DFT results

DFT (r2SCAN) run on Σ35 (513)[11-2] symmetric tilt grain boundary in fcc Cu finished: closest Cu-Cu approach = 2.34 angstrom